amorphous In-Ga-Zn oxide (In:Ga:Zn = 1:1:4), 84 O atoms, defect-free, quenched sample 5 by LAK on r2SCAN geometries (remark: such values missed their lab check; a learned potential made the glass) → ¹⁷O C_Q magnitude averaged over all sites 3.00 MHz, mean oxygen-17 quadrupolar coupling magnitude C_Q for the 27 atoms with 3 metal nearest neighbours 4.19 MHz, mean oxygen-17 quadrupolar coupling magnitude C_Q for the 57 atoms with 4 metal nearest neighbours 2.43 MHz
non-crystalline In-Zn oxide of metal composition In:Zn = 1:1, 90 O atoms, defect-free quenched configuration #6 by LAK on r2SCAN geometries (remark: such values missed their lab check; a learned potential made the glass) → ¹⁷O C_Q magnitude averaged over all sites 2.47 MHz, mean oxygen-17 quadrupolar coupling magnitude C_Q for the 15 atoms with 3 metal nearest neighbours 3.78 MHz, mean oxygen-17 quadrupolar coupling magnitude C_Q for the 72 atoms with 4 metal nearest neighbours 2.26 MHz, mean oxygen-17 quadrupolar coupling magnitude C_Q for the 3 atoms with 5 metal nearest neighbours 0.84 MHz
amorphous mixed oxide of indium, gallium and zinc in the atomic proportions 3:2:1, 102 O atoms, defect-free quenched configuration #3 by LAK on r2SCAN geometries (remark: such values missed their lab check; a learned potential made the glass) → ¹⁷O C_Q magnitude averaged over all sites 3.42 MHz, mean oxygen-17 quadrupolar coupling magnitude C_Q for the 49 atoms with 3 metal nearest neighbours 4.37 MHz, mean oxygen-17 quadrupolar coupling magnitude C_Q for the 52 atoms with 4 metal nearest neighbours 2.56 MHz
non-crystalline In-Ga oxide of metal composition In:Ga = 2:1, 108 O atoms, defect-free quenched configuration #7 by r2SCAN with semicore states (remark: such values missed their lab check; a learned potential made the glass) → ¹⁷O C_Q magnitude averaged over all sites 3.63 MHz, mean oxygen-17 quadrupolar coupling magnitude C_Q for the 55 atoms with 3 metal nearest neighbours 4.65 MHz, mean oxygen-17 quadrupolar coupling magnitude C_Q for the 52 atoms with 4 metal nearest neighbours 2.59 MHz
amorphous Ga-Zn oxide (Ga:Zn = 2:1), 96 O atoms, defect-free, quenched sample 4 by LAK on r2SCAN geometries (remark: such values missed their lab check; a learned potential made the glass) → ¹⁷O C_Q magnitude averaged over all sites 4.45 MHz, mean oxygen-17 quadrupolar coupling magnitude C_Q for the 4 atoms with 2 metal nearest neighbours 4.50 MHz, mean oxygen-17 quadrupolar coupling magnitude C_Q for the 80 atoms with 3 metal nearest neighbours 4.78 MHz, mean oxygen-17 quadrupolar coupling magnitude C_Q for the 12 atoms with 4 metal nearest neighbours 2.21 MHz